DFT results

amorphous InGaZnO4 of low density (5.24 g/cm³), O atom (bonded to 2 In and 1 Zn; 2.77 Å from the defect) at an O vacancy holding two H (charge 0; as two H on metals; the missing O was bonded to 1 In, 1 Ga and 1 Zn; nearest metals Ga at 1.7 Å, Zn at 1.8 Å, In at 2.7 Å, Zn at 2.8 Å and In at 3.5 Å) by HSE06 on r2SCAN geometries (remark: such values missed their lab check; a learned potential made the glass; the sign means little, as η is near 1) => quadrupole coupling C_Q of ¹⁷O -6.08 MHz